DFT results

We ran PBEsol ΔSCF on r2SCAN geometries on a pair made of a substitutional rhenium impurity at the tungsten site and a selenium vacancy defect in 2H-WSe2 (2H polytype, at the measured lattice, charge +1, atom: Se with 1 Re at 2.50 Å and 2 W at 2.52 to 2.53 Å, 2.5 Å from the defect) (remark: such values missed their lab check, which had only other elements) and found that its core-level Se 3d binding-energy shift (relative to the perfect crystal) is 0.59 eV.
We ran r2SCAN ΔSCF on a pair made of a substitutional nitrogen impurity at the selenium site and a selenium vacancy defect in zinc-blende ZnSe (charge -1, atom: Se with 4 Zn at 2.44 to 2.55 Å, 3.9 Å from the defect) (remark: such values missed their lab check, which had only other elements) and found that its core-level Se 3d binding-energy shift (relative to the perfect crystal) is -0.41 eV, its initial-state part of the Se 3d shift (relative to the perfect crystal) is -0.39 eV and its final-state (screening) part of the Se 3d shift (relative to the perfect crystal) is -0.02 eV.